Computed values

Q: What does MACE-MPA-0 (machine-learned potential) give for SrMg2Si2O7 [Imm2]?
A: The lowest optical phonon frequency at Γ (imaginary shown as negative) is -45.42 cm-1.

Q: What does DFT-PBEsol give for SnPtZn [F-43m]?
A: The lowest optical phonon frequency at Γ (imaginary shown as negative) is 140.0 cm-1, the dimensionless electron–phonon coupling λ<sub>el</sub>-ph is 0.471 and the mean free path l<sub>e</sub> of conduction electrons at room temperature is 11.14 nm.